DFT results

ordered W$_{0.5}$Mo$_{0.5}$ in Amm2, +0.75% uniaxial strain along [010] by DFT (PBEsol) => longest center-to-vertex distance in the W coordination polyhedron 2.729 angstrom, average transverse strain -0.196 %
Ta1 W1 in Cmmm by DFT (PBEsol) => longest center-to-vertex distance in the W coordination polyhedron 2.789 angstrom
wolframite-type MgWO$_4$, -0.8% biaxial strain in the (100) plane by DFT (PBEsol) => longest center-to-vertex distance in the W coordination polyhedron 2.118 angstrom, lattice strain Δd/d$_0$ of the (100) planes 0.754 %
Nb3WO8 in Cmmm, at 12 GPa by DFT (r2SCAN) => longest center-to-vertex distance in the W coordination polyhedron 2.012 angstrom, relative volume change -4.142 %
TiW4 in Fmmm, -1.6% biaxial strain in the (001) plane by DFT (PBEsol) => longest center-to-vertex distance in the W coordination polyhedron 2.746 angstrom, lattice strain Δd/d$_0$ of the (001) planes 1.320 %
ordered W$_{0.75}$Mo$_{0.25}$Si$_2$ in C2/m, at 2.5 GPa by DFT (PBEsol) => longest center-to-vertex distance in the W coordination polyhedron 2.612 angstrom, relative volume change -1.064 %
Re7 W1 in Pmmm, +3% uniaxial strain along [100] by DFT (PBEsol) => longest center-to-vertex distance in the W coordination polyhedron 2.836 angstrom, average transverse strain -0.850 %
WMoSi4 in C2/m, +1.5% biaxial strain in the (001) plane by DFT (PBE) => longest center-to-vertex distance in the W coordination polyhedron 2.672 angstrom, lattice strain Δd/d$_0$ of the (001) planes -0.664 %
Co1 P1 W1 in Pnma, -1.5% biaxial strain in the (001) plane by DFT (PBE) => longest center-to-vertex distance in the W coordination polyhedron 3.055 angstrom, lattice strain Δd/d$_0$ of the (001) planes 1.342 %
ordered W$_{0.5}$Mo$_{0.5}$N in Pmm2, -3.6% uniaxial strain along [001] by DFT (PBEsol) => longest center-to-vertex distance in the W coordination polyhedron 2.179 angstrom, average transverse strain 0.908 %
WP2 in C2/m, +0.5% biaxial strain in the (010) plane by DFT (PBEsol) => longest center-to-vertex distance in the W coordination polyhedron 3.142 angstrom, lattice strain Δd/d$_0$ of the (010) planes -0.287 %
Hf1 O5 W1 in Pmn2$_1$, -1% biaxial strain in the (010) plane by DFT (LDA) => longest center-to-vertex distance in the W coordination polyhedron 2.115 angstrom, lattice strain Δd/d$_0$ of the (010) planes 0.511 %